DFT results

Task: estimate the r²SCAN on r²SCAN+rVV10 geometries result for a suspended 6-cation-layer-thick TiO2 membrane cut parallel to the (101) plane of anatase (I41/amd) ((2×1) slab cell, clean, 1 Ta-for-Ti and 1 N-for-O substitutions per 39 Å² surface unit cell, dopants in the subsurface cation layer (second from the surface)) (remark: the same calculation in r2SCAN+rVV10 missed its lab check).
Answer: E_seg (vs. film center, < 0 favorable) -0.153 eV per Ta